DFT results

Formula  System  Method  Remark  Energy of the most strongly bound state found relative to the separated reactants [eV]  ΔE$_{rxn}$ from the most strongly bound state found to the separated products [eV]
fluorinated wurtzite ZnO(10-10), with 11.9 F per nm²  ligand transfer F* + CH3COCl → Cl* + CH3COF, which hands Cl to a top Zn atom (originally bonded to 4 F and 1 O), 1.34 nm² cell  rev-vdW-DF2//r2SCAN+rVV10  not checked against measurements; the surface is metastable, as it has a lower form  -1.15  0.52
HfF$_{4}$(100) surface  ligand transfer F* + BCl3 → Cl* + BFCl2, which hands Cl to a top Hf atom (originally bonded to 6 F; already with 1 Cl in place of as many F), surface unit cell of 1.52 nm²  RPBE//r2SCAN+rVV10  not checked against measurements  0.99  -0.59
amorphous HfOF$_{2}$ model  ligand transfer F* + Al(CH3)3 → CH3* + AlF(CH3)2, which hands CH3 to a top Hf atom (originally bonded to 6 F), surface unit cell of 1.39 nm²  r2SCAN+rVV10  not checked against measurements; one site of one small amorphous model  -2.16  2.39
InF3(01-12)  ligand transfer F* + SiCl3(CH3) → Cl* + SiFCl2(CH3), which hands Cl to a top In atom (originally bonded to 6 F), 1.17 nm² cell  HSE06-D3(BJ)//r2SCAN+rVV10  not checked against measurements  -1.39  0.53